Calculations on Pb3CdSe4 in P4/mmm (+2% biaxial strain in the (100) plane) with MACE-MPA-0 (machine-learned potential) yield an energy relative to the unstrained structure of 5.470 meV/atom and an average in-plane normal stress (+ tensile, − compressive) of 1.502 GPa.
With PET-OMAD-S (machine-learned potential), we obtain for AgAlF6 in #148 (-3% uniaxial strain along [0001]) an energy relative to the unstrained structure of 2.037 meV/atom and a uniaxial tensile stress (negative in compression) of -1.953 GPa.